Compound & Space group & Functional & Result \\
\hline
SrBO2(OH) & P21/c & r2SCAN meta-GGA & mean Bader charge on strontium atoms 1.67 e; mean Bader charge on hydrogen atoms 0.64 e; mean Bader charge on boron atoms 2.40 e; mean Bader charge on oxygen atoms -1.57 e \\
B-type AlO$_9$P$_3$ & - & r2SCAN meta-GGA & mean Bader charge on aluminum atoms 2.64 e; mean Bader charge on phosphorus atoms 3.90 e; mean Bader charge on oxygen atoms -1.59 e \\
YbFe2Ge2 & I4/mmm & r2SCAN meta-GGA & mean Bader charge on ytterbium atoms 1.44 e; mean Bader charge on iron atoms 0.19 e; mean Bader charge on germanium atoms -0.91 e \\
Cu$_2$PrSi$_2$ & I4/mmm, No. 139 & r2SCAN meta-GGA & mean Bader charge on praseodymium atoms 1.53 e; mean Bader charge on copper atoms -0.29 e; mean Bader charge on silicon atoms -0.47 e \\
Ca2PtZn6 & P-3m1 & r2SCAN meta-GGA & mean Bader charge on calcium atoms 1.37 e; mean Bader charge on platinum atoms -1.52 e; mean Bader charge on zinc atoms -0.20 e \\
AgCu$_6$ & Immm, No. 71 & r2SCAN meta-GGA & mean Bader charge on copper atoms 0.02 e; mean Bader charge on silver atoms -0.12 e \\
Br$_6$Na$_3$Sm & R-3, No. 148 & r²SCAN+rVV10 & mean Bader charge on sodium atoms 0.88 e; mean Bader charge on samarium atoms 2.04 e; mean Bader charge on bromine atoms -0.78 e \\
zircon-type O$_4$TmV & - & r2SCAN meta-GGA & mean Bader charge on thulium atoms 2.28 e; mean Bader charge on vanadium atoms 2.27 e; mean Bader charge on oxygen atoms -1.14 e \\
MgNi$_4$Si$_6$ & I-42m, No. 121 & r2SCAN meta-GGA & mean Bader charge on magnesium atoms 1.63 e; mean Bader charge on nickel atoms -0.84 e; mean Bader charge on silicon atoms 0.29 e \\
CHf$_6$N & P-31c, No. 163 & r2SCAN meta-GGA & mean Bader charge on hafnium atoms 0.74 e; mean Bader charge on carbon atoms -2.40 e; mean Bader charge on nitrogen atoms -2.04 e \\
C2H8N10O4 & P21/c & r²SCAN+rVV10 & mean Bader charge on carbon atoms 1.05 e; mean Bader charge on hydrogen atoms 0.55 e; mean Bader charge on oxygen atoms -0.73 e; mean Bader charge on nitrogen atoms -0.36 e \\
F$_7$LuRh & P2$_1$, No. 4 & r2SCAN meta-GGA & mean Bader charge on lutetium atoms 2.42 e; mean Bader charge on rhodium atoms 2.08 e; mean Bader charge on fluorine atoms -0.64 e \\
GeInLaS$_4$ & P2$_1$, No. 4 & r²SCAN+rVV10 & mean Bader charge on lanthanum atoms 1.95 e; mean Bader charge on indium atoms 0.74 e; mean Bader charge on germanium atoms 1.36 e; mean Bader charge on sulfur atoms -1.01 e \\
LaMg$_6$Y & P-6m2, No. 187 & r2SCAN meta-GGA & mean Bader charge on lanthanum atoms 0.59 e; mean Bader charge on yttrium atoms 1.09 e; mean Bader charge on magnesium atoms -0.28 e \\
La3NiGaS7 & P63 & r2SCAN meta-GGA & mean Bader charge on lanthanum atoms 1.96 e; mean Bader charge on nickel atoms 0.83 e; mean Bader charge on gallium atoms 1.31 e; mean Bader charge on sulfur atoms -1.15 e \\
CaGe$_3$ & I4/mmm, No. 139 & r2SCAN meta-GGA & mean Bader charge on calcium atoms 1.37 e; mean Bader charge on germanium atoms -0.46 e \\